Computed values

| crystal | space group | experimental value | functional | result |
|---|---|---|---|---|
| Ca2CoNi2 | Immm | - | r2SCAN meta-GGA | V/N 18.3 Å³ per atom |
| FeTiO3 | P1 | FeTiO3 (ilmenite, R-3): ordered moment = 4 μB (for Fe) | r²SCAN+U | maximum integrated spin magnetization within an atomic sphere 3.42 Bohr magnetons |